Calculated properties

Calculations on Y2MnZnC (yttrium manganese zinc carbide) (P4/mmm, no. 123) with r²SCAN yield an imaginary part of the dielectric constant due to interband transitions at 0.5 eV of 19, an imaginary part of the dielectric constant due to interband transitions at 0.75 eV of 17, an imaginary part of the dielectric constant due to interband transitions at 1 eV of 23, an imaginary part of the dielectric constant due to interband transitions at 1.25 eV of 18, an imaginary part of the dielectric constant due to interband transitions at 1.5 eV of 14 and an imaginary part of the dielectric constant due to interband transitions at 2 eV of 18.
With HSE06, we obtain for ZnFeSi2O6 (C2/c, no. 15) a calculated bandgap of 3.18 eV.
With r²SCAN, we obtain for manganese(II) dicyanamide (MnC4N6) (P4_2/mnm, no. 136) a calculated bandgap of 2.91 eV.
With r²SCAN + SOC, we obtain for BiAuS2 (Pm) a r²SCAN energy gap with spin-orbit interaction of 0.59 eV.
Calculations on CaBiInBr6 (calcium bismuth indium bromide) (P-31c, no. 163) with r²SCAN+rVV10 yield an average Bader volume of Ca of 13.8 Å^3, an average Bader volume of Bi of 22.1 Å^3, an average Bader volume of In of 31.3 Å^3 and an average Bader volume of Br of 41.7 Å^3.
Calculations on K2ReF7 (potassium rhenium fluoride) (C2/c, no. 15) with r²SCAN yield an average volume per atom of 15.3 Å^3/atom.
With r²SCAN, we obtain for Ti2Fe intermetallic (Cmcm, no. 63) (remark: metallic, and in good metals electrons carry most of the heat) a bulk-to-shear modulus ratio of 1.58, a P-wave velocity VP of 5.98 km/s, a vt of 3.51 km/s, a vm of 3.89 km/s, a TD of 476 K and a minimum lattice thermal conductivity of 1.2 W/m·K.
Calculations on sodium tin tribromide (NaSnBr3) (Cmc2_1, no. 36) with r²SCAN+rVV10 yield a hole mass along the a-axis of 1.0 m₀, a hole effective mass along c of 1.4 m₀ and a b-axis hole effective mass of 9.8 m₀.
With r²SCAN, we obtain for Ca2ZrRh3 intermetallic (Cmmm, no. 65) a hyperbolic window width of 0.00 eV and an average imaginary part of the interband relative permittivity (800–2500 nm) of 29.
With r²SCAN+rVV10, we obtain for RbDy2Ag3Te5 (rubidium dysprosium silver telluride) (Cmcm, no. 63) a hole mass along the a-axis of 0.17 m₀, a hole effective mass along c of 0.58 m₀ and a b-axis hole effective mass of 1.6 m₀.
Calculations on BaAg10Ga2 (Fmmm) with r²SCAN yield an ωp of 4.83 eV, a Fermi velocity vF (rms) of 7.79 ×10⁵ m/s, a ρ·λ of 17.3 ×10⁻¹⁶ Ω m², a min. plasma freq. of 4.14 eV, a largest principal value of ωp of 5.20 eV and a resistivity scaling figure of merit ρλ for the best axis of 15.0 ×10⁻¹⁶ Ω m².
With r²SCAN+rVV10, we obtain for C14H20Br2O2 (P2_1/c, no. 14) an E_hull of 157 meV atom⁻¹, an E_coh of 4.48 eV atom⁻¹ and a mass density of 1.77 g cm⁻³.
Calculations on NiPd3 (Pnnm) with r²SCAN yield a second-order elastic constant C44 of 66.9 GPa, a second-order elastic constant C55 of 64.9 GPa and a second-order elastic constant C66 of 43.0 GPa.
Calculations on C3H2CuN7 (P2_1/c, no. 14) with r²SCAN+rVV10 shifted to the HSE06 gap yield a n∞ of 1.94, an optical permittivity ε_opt of 3.75, a RI at 589 nm of 2.00, a birefringence in the long-wavelength limit of 0.369, a Δn at 589 nm of 0.408 and an Abbe value of 18.
Calculations on Fe2NiPd intermetallic (I4/mmm, no. 139) with r²SCAN yield an optical absorption per unit volume of a small spherical particle in water between 400 and 700 nm of 14 μm²/μm³ and an optical absorption per unit volume of a small spherical particle in water between 700 and 1350 nm of 5.4 μm²/μm³.
Calculations on Cs3TlBr6 (cesium thallium bromide) (P2_1/c, no. 14) with r²SCAN+rVV10 yield an average Bader volume of Cs of 40.1 Å^3, an average Bader volume of Tl of 19.4 Å^3 and an average Bader volume of Br of 43.1 Å^3.
With r²SCAN+U, we obtain for MnTaO3F (P-1, no. 2) a splitting between the top valence band and the next same-spin band of 0.02 eV.
With r²SCAN+U shifted to the HSE06 gap, we obtain for CdNiRhF6 (cadmium nickel rhodium fluoride) (P-31c, no. 163) an ordinary-ray index of refraction at a wavelength of 589 nm of 1.66 and an index of refraction for c-polarized light (589 nm) of 1.62.
With HSE06, we obtain for Rb4CoO4 (rubidium cobalt oxide) (P-1, no. 2) a calculated Eg^dir of 3.30 eV.
With r²SCAN, we obtain for Sr2MnRh4Sb3 (P-4m2) a N(EF) of 0.53 per eV per atom.
Calculations on Cs3K3MnBr8 (R-3m) with HSE06 yield a largest unsigned sphere-projected magnetic moment among manganese sites of 4.61 μB.
Calculations on Sn3Te2Se (P-3m1, no. 164) with r²SCAN+rVV10 yield a perceptual lightness L* of 88, a CIELAB red-green coordinate a* of 0.00, a CIELAB b* (+ yellow, − blue) of 1 and a C* of 1.
With HSE06, we obtain for Si(NH3)2F4·2NH3 (Cmce) a calculated Eg^dir of 6.88 eV and a calculated band gap with SOC of 6.88 eV.
With r²SCAN, we obtain for NiInGa2 intermetallic (Cmcm, no. 63) an optical absorption per unit volume of a small spherical particle in water between 400 and 700 nm of 9.9 μm²/μm³ and an optical absorption per unit volume of a small spherical particle in water between 700 and 1350 nm of 3.0 μm²/μm³.
With r²SCAN, we obtain for YNiGe (yttrium nickel germanide) (Pnma, no. 62) an imaginary part of the dielectric constant due to interband transitions at 0.5 eV of 36, an imaginary part of the dielectric constant due to interband transitions at 0.75 eV of 17, an imaginary part of the dielectric constant due to interband transitions at 1 eV of 13, an imaginary part of the dielectric constant due to interband transitions at 1.25 eV of 18, an imaginary part of the dielectric constant due to interband transitions at 1.5 eV of 17 and an imaginary part of the dielectric constant due to interband transitions at 2 eV of 15.
Calculations on NiH2P2O6·6H2O (P21/c) with r²SCAN+U+rVV10 yield an E_hull of 29 meV atom⁻¹ and a mass density of 2.16 g cm⁻³.
Calculations on VPt6Au intermetallic (P4/mmm, no. 123) with r²SCAN yield a second-order elastic constant C11 of 329 GPa, a second-order elastic constant C12 of 215 GPa, a second-order elastic constant C13 of 198 GPa, a second-order elastic constant C33 of 320 GPa, a second-order elastic constant C44 of 79.7 GPa and a second-order elastic constant C66 of 110 GPa.
Calculations on C12H9Cl3N2Sn (P-1, no. 2) with r²SCAN+rVV10 yield a dNN(H–C) of 1.08 Å, a shortest N–N bond length of 1.26 Å, a shortest C–C bond length of 1.38 Å, a dNN(Sn–C) of 2.11 Å and a dNN(Sn–Cl) of 2.35 Å.
With r²SCAN, we obtain for CaIn2Ga intermetallic (P4/mmm, no. 123) a Ca 3d contribution to N(EF) in states per eV per Ca atom of 0.37, an In 5s contribution to N(EF) in states per eV per In atom of 0.071, an In 5p contribution to N(EF) in states per eV per In atom of 0.29, a Ga 4s contribution to N(EF) in states per eV per Ga atom of 0.097 and a Ga 4p contribution to N(EF) in states per eV per Ga atom of 0.33.
With HSE06, we obtain for NiTiSnS3 (nickel titanium tin sulfide) (P2_1/m, no. 11) a calculated bandgap of 0.55 eV.
Calculations on Mg2CoNiGe2 (magnesium cobalt nickel germanide) (Ibam, no. 72) with r²SCAN yield a Co 3d contribution to N(EF) in states per eV per Co atom of 0.75, a Ni 3d contribution to N(EF) in states per eV per Ni atom of 0.47, a Ge 4s contribution to N(EF) in states per eV per Ge atom of 0.039 and a Ge 4p contribution to N(EF) in states per eV per Ge atom of 0.47.
With r²SCAN, we obtain for Nb2Ru5SiB2 (P4/mbm) a dNN(Ru–B) of 2.18 Å, a dNN(Ru–Si) of 2.52 Å and a dNN(Nb–B) of 2.59 Å.